Computed values

LAK on r2SCAN geometries run on a-InGaZnO4 (cooling rate 270 K/ps), Zn atom (bonded to 4 O; 3.71 Å from the defect) at an O vacancy (charge 0; the missing O was bonded to 2 In and 1 Zn; nearest metals Zn at 1.7 Å, In at 1.8 Å, In at 2.3 Å, Ga at 3.2 Å and Ga at 3.2 Å) (remark: such values missed their lab check; a learned potential made the glass) finished: ⁶⁷Zn quadrupolar coupling constant C_Q = 24.7 MHz